Computed values

compound; space group; theory; magnetization M [μB per atom]
Ga₂₇As₂₅N₂; P1, No. 1; HSE06; 0.0
HfMoAl; Imma, No. 74; r2SCAN; 0.0
CaNbO4; P-1; r2SCAN+rVV10; 0.0
Zr₅Ga₃; P6₃/mcm, No. 193; r2SCAN+rVV10; 0.1